| Formula | Space group | Method | Result |
|---|---|---|---|
| Nb2FePt | #123 | DFT-r2SCAN | volume 15 Å³/atom |
| Nb3In | #223 | DFT-r2SCAN | Nb–Nb nearest-neighbor distance 2.65 angstrom; NN Nb–In separation 2.97 angstrom |
| C2H6OSe | #2 | r2SCAN+rVV10 shifted to the HSE06 gap | long-wavelength limit of the optical refractive index n∞ 1.72; high-frequency dielectric constant 2.97; refractive index at 589 nm 1.75; long-wavelength refractive-index anisotropy 0.143; Δn(589 nm) 0.155; Abbe number 41 |
| Sr3Gd4O9 | #146 | DFT-HSE06 | calculated lowest direct bandgap 4.77 eV |